Calculated properties

DFT-r2SCAN run on zinc-blende ZnS (space group F-43m), N migration by the interstitial mechanism, path: the lowest for long-range travel, charge -1 (remark: a rival form or path lies close; not checked against measurements) finished: migration barrier at a hydrostatic volume change of -1.5% = 1.504 eV, migration barrier at a hydrostatic volume change of +1.5% = 1.490 eV, migration barrier at -2% biaxial strain in the (001) plane in the most favourable orientation = 1.586 eV, migration barrier at +2% biaxial strain in the (001) plane in the most favourable orientation = 1.426 eV, migration barrier at -1% strain under uniaxial stress along [110] in the most favourable orientation = 1.510 eV, migration barrier at +1% strain under uniaxial stress along [110] in the most favourable orientation = 1.473 eV
DFT-r2SCAN run on α-BeO, vacancy-mediated S diffusion on the O sublattice, path: the lowest for long-range travel within one plane, charge +2 (remark: a rival form or path lies close; not checked against measurements) finished: migration barrier at a hydrostatic volume change of -1.5% = 2.584 eV, migration barrier at a hydrostatic volume change of +1.5% = 2.537 eV, migration barrier at -2% biaxial strain in the (001) plane = 2.471 eV, migration barrier at +2% biaxial strain in the (001) plane = 2.634 eV, migration barrier at -1% strain under uniaxial stress along [100] in the most favourable orientation = 2.460 eV, migration barrier at +1% strain under uniaxial stress along [100] in the most favourable orientation = 2.521 eV
DFT-r2SCAN run on C-type O3Sc2, diffusion of interstitial Pd, path: the lowest for long-range travel, charge 0 (remark: a rival form or path lies close; not checked against measurements) finished: migration barrier at a hydrostatic volume change of -1.5% = 0.880 eV, migration barrier at a hydrostatic volume change of +1.5% = 0.742 eV, migration barrier at -2% biaxial strain in the (001) plane in the most favourable orientation = 0.839 eV, migration barrier at +2% biaxial strain in the (001) plane in the most favourable orientation = 0.656 eV, migration barrier at -1% strain under uniaxial stress along [110] in the most favourable orientation = 0.799 eV, migration barrier at +1% strain under uniaxial stress along [110] in the most favourable orientation = 0.740 eV